First-principles data

compound & symmetry & functional & result \\
\hline
TiWAs$_2$ & Imm2 & DFT-r2SCAN & N(E$_F$) including spin-orbit coupling 0.10 per eV per atom \\
MnAu$_{12}$Al$_6$ & R$\bar{3}$ & DFT-r2SCAN & N(E$_F$) including spin-orbit coupling 0.30 per eV per atom \\
CuAuSb & F$\bar{4}$3m & DFT-r2SCAN & N(E$_F$) including spin-orbit coupling 0.36 per eV per atom \\
HfZr$_3$P$_4$ & Pm$\bar{3}$m & DFT-r2SCAN & N(E$_F$) including spin-orbit coupling 0.45 per eV per atom; cohesive energy including spin-orbit coupling 6.01 eV atom⁻¹ \\
ScSn & Pnma & DFT-r2SCAN & N(E$_F$) including spin-orbit coupling 0.50 per eV per atom \\
MnRhTe & F-43m & DFT-r2SCAN & N(E$_F$) including spin-orbit coupling 0.44 per eV per atom \\
Zr$_3$Sn & Pmmn & DFT-r2SCAN & N(E$_F$) including spin-orbit coupling 0.76 per eV per atom \\
Mg$_5$Ir$_4$Sn & C2/m & DFT-r2SCAN & N(E$_F$) including spin-orbit coupling 0.37 per eV per atom \\
AgMnTaS$_4$ & Imma & DFT-r2SCAN & N(E$_F$) including spin-orbit coupling 0.23 per eV per atom \\
BaSr2Sn6 & P6/mmm & DFT-r2SCAN & N(E$_F$) including spin-orbit coupling 0.41 per eV per atom \\
PdGaSb & F$\bar{4}$3m & DFT-r2SCAN & N(E$_F$) including spin-orbit coupling 0.33 per eV per atom \\
LaNiCuGaSn & P4/nmm & DFT-r2SCAN & N(E$_F$) including spin-orbit coupling 0.59 per eV per atom \\
NiIr & I4$_1$/amd & DFT-r2SCAN & N(E$_F$) including spin-orbit coupling 1.09 per eV per atom; cohesive energy including spin-orbit coupling 5.51 eV atom⁻¹ \\
Na$_3$CuSb$_3$ & C2/m & r²SCAN+rVV10 & N(E$_F$) including spin-orbit coupling 0.23 per eV per atom \\
Fe$_2$Pd$_6$Pt & P2$_1$/c & DFT-r2SCAN & N(E$_F$) including spin-orbit coupling 0.57 per eV per atom \\
La$_2$Ni$_3$PdSn$_4$ & P$\bar{4}$m2 & DFT-r2SCAN & N(E$_F$) including spin-orbit coupling 0.60 per eV per atom \\
SrZn2Bi2 & Fmmm & r²SCAN+rVV10 & N(E$_F$) including spin-orbit coupling 0.22 per eV per atom \\
TiWMn & I4mm & DFT-r2SCAN & N(E$_F$) including spin-orbit coupling 0.39 per eV per atom; cohesive energy including spin-orbit coupling 5.18 eV atom⁻¹ \\
TaNb$_2$Rh & Ama2 & DFT-r2SCAN & N(E$_F$) including spin-orbit coupling 0.49 per eV per atom; cohesive energy including spin-orbit coupling 6.70 eV atom⁻¹ \\
HfCu$_9$In$_2$ & R$\bar{3}$m & DFT-r2SCAN & N(E$_F$) including spin-orbit coupling 0.50 per eV per atom \\
Ta$_2$Se$_3$ & C2/m & DFT-r2SCAN & N(E$_F$) including spin-orbit coupling 0.35 per eV per atom \\
AcPd$_4$Al & Cmmm & DFT-r2SCAN & N(E$_F$) including spin-orbit coupling 0.25 per eV per atom \\
Cs$_2$KMnI$_6$ & P$\bar{3}$m1 & r²SCAN+U+rVV10 & N(E$_F$) including spin-orbit coupling 0.25 per eV per atom \\
Y$_6$IrSb$_2$ & P$\bar{6}$2m & r²SCAN+rVV10 & N(E$_F$) including spin-orbit coupling 0.50 per eV per atom \\